Computed values

1. Cu2Pd3La3 [P-62m]: DFT-r2SCAN calculated E_g 0.00 eV
2. SnRh2K [P63/mmc]: DFT-r2SCAN calculated E_g 0.00 eV
3. Cd4Te2SeS [I-42m]: DD-r2SCANH with spin-orbit coupling calculated E_g 1.47 eV
4. AlNi4 [I4/m]: r2SCAN+rVV10 calculated E_g 0.00 eV